First-principles data

r2SCAN run on BaNbF6 [C2/m] finished: m*_DOS (electrons) = 5.7 m0, effective density of states in the conduction band at 300 K = 3.5e+20 per cm³, energy separation to the next conduction band of the same spin = 0.06 eV, separation between the spin-up and spin-down conduction band minima = 0.44 eV, valence-band hole effective mass = 39 m0, valence-band density-of-states effective mass = 18 m0